Simulation summary

Calculations on NaCuTe (space group P4/nmm) with r2SCANh yield a calculated direct band gap of 1.82 eV, a calculated E_g (with SOC) of 1.63 eV, a density of 5.26 g cm⁻³ and an energy above the convex hull of competing phases of 13 meV/atom.
With r2SCAN, we obtain for the neutral point defect V_Mn in MnRuAs2 (space group Pmn21) (in the manganese-rich limit) an energy of formation of 1.19 eV.
With r2SCAN+rVV10, we obtain for the chalcopyrite lithium indium selenide (102) surface a specific surface energy of 0.59 J/m^2.
With r2SCAN, we obtain for Hg15Cd16WO16Se16 (space group P1) (remark: the magnetic order is undecided) a largest local moment of 0.56 μ_B, a magnetization of 0.02 T and a Fermi-level spin polarization magnitude of 14 %.
Calculations on Fe2Rh (space group Cmcm) with r2SCAN yield a heat of formation of -0.19 eV atom⁻¹.
With HSE06, we obtain for AgCuHgSiS4 (space group I-4) a valence-band N_v*K* at the HSE06 level of 1.6, a HSE06 hole effective mass along the lightest direction of 1.09 m₀, a HSE06 hole effective mass along the heaviest direction of 1.24 m₀, a smallest HSE06-calculated vertical energy distance from the hole band to the next band near the VB edge of 0.03 eV, an assured p-type complexity factor at the HSE06 level of 1.3 and an assured m*_DOS,h (HSE06) of 1.34 m₀.
With HSE06 with spin-orbit coupling, we obtain for BiPtS (space group P213) an E_g(HSE06) − E_g(HSE06+SOC) of 0.00 eV.
Calculations on Zn15NiV16O48 (space group P1) with r2SCAN+U yield a rigidity modulus of 54 GPa and a Young's modulus E of 144 GPa.
Calculations on Y4C2I5 (space group C2/m) with r2SCAN+rVV10 yield an equilibrium crystal shape (ECS) elongation of 1.82, a flatness of the equilibrium crystal shape of 1.191, a percentage area of the main crystallographic form in the equilibrium habit of 40 %, a weighted surface energy of the Wulff shape of 0.32 J/m^2, a formation energy at a particle size of 5 nm of -1.179 eV atom⁻¹ and an equilibrium morphology sphericity of 0.81.
Calculations on CuCd2InS4 (space group I-42m) with r2SCAN yield a K_0 of 66 GPa.
Calculations on Sr2PtCu (space group P21/m) with r2SCAN yield a magnetic moment of 0.00 Bohr magnetons per atom.
With r2SCAN, we obtain for the Rh2ZrGa (114) surface (space group I4/mmm) an electron work function of 3.96 eV.
Calculations on the La3B2N4 (101) surface (space group Immm) with r2SCAN+rVV10 yield a specific surface energy of 1.54 J/m^2.
With PBE0, we obtain for Li10Zn4O9 (space group P42/nmc) a heat of formation of -1.80 eV atom⁻¹.
Calculations on the Zr9O2N4 (310) surface (space group C2/m) with PBEsol yield an electron work function of 2.89 eV.
With the study of doping limits (r2SCAN+rVV10, against HSE06's band edges), we obtain for ZnGa2GeN4 (space group Pmn21) a p-type Fermi-level pinning energy above the valence-band maximum of 1.82 eV and an n-type doping limit below the CBM of 0.49 eV.